| compound | symmetry | case | experiment | theory | remark | computed energy gap [eV] |
|---|---|---|---|---|---|---|
| RbNa2Sc3Te6 | Cm | - | - | DFT (PBEsol) | - | 0.64 |
| AlGaInP3 | Cm, no. 8 | on the lattice of InGaAlAs3 | - | DSH | - | 1.84 |
| CsK2Au3Bi2 | R-3m | - | - | LAK | - | 1.17 |
| S3Se3Sn2Zr | P3m1, no. 156 | - | - | HSE06+D3(BJ) | - | 1.24 |
| BaMgN12 | F222 | - | - | r2SCAN meta-GGA | - | 3.59 |
| LiNiRhTa | I-4m2, no. 119 | - | - | HSE06 hybrid DFT | - | 0.00 |
| ordered SnS0.5Se1.5 | P-1, no. 2 | - | - | rev-vdW-DF2 | doubtful: the gap is so narrow that the bands may be crossed or inverted | 0.11 |
| C4Si3Ti | Amm2, no. 38 | +0.75% uniaxial strain along [010] | - | DD-r²SCANH | - | 2.36 |
| CsPZn | P63/mmc, no. 194 | - | - | optB88-vdW | - | 0.50 |
| LaHfC | Pmmn | - | - | WC | - | 0.00 |
| HfIr2Y | P4/mmm, no. 123 | - | - | OFR2 | - | 0.00 |
| O4PTa | Cm, no. 8 | - | - | DD-PBE0 | - | 3.37 |
| La2O3 | R-3c, no. 167 | - | La2O3 (P-3m1): band gap = 6.0 eV (indirect, approximate) | HISS | - | 5.83 |
| AsCuGaPd4 | P4/mmm, no. 123 | - | - | HSE06 hybrid DFT | - | 0.00 |
| As3Mg2PSn2 | C2, no. 5 | - | - | optB86b-vdW | - | 0.61 |
| AlGa2Mn6V3 | Immm, no. 71 | - | - | DFT-LDA | doubtful | 0.00 |
| Ba2LiO2Br | R-3m | - | - | HSE06 hybrid DFT | - | 4.16 |
| Rb2LiIrF6 | Fm-3m | - | - | DFT (PBEsol) | - | 2.17 |
| gamma-CMo | - | +3% biaxial strain in the (10-10) plane | unstrained CMo (phase not stated): band gap = 0 eV (a metal, no gap) | sX-LDA | - | 0.00 |
| GaAl2P2As | P3m1 | - | - | PBE0-1/3 | - | 3.28 |
| O4Pb2V | I4/mmm, no. 139 | - | - | rMS-RPBEl | - | 0.00 |
| MoRu4Co | R3 | +1.6% biaxial strain in the (0001) plane | - | BEEF-vdW | - | 0.00 |
| ClIMgO2PbSr | Cm, no. 8 | - | - | HISS+SOC | - | 3.70 |
| Cd3Hg3Se2Te4 | Cm, no. 8 | - | - | r²SCAN+rVV10 | - | 0.23 |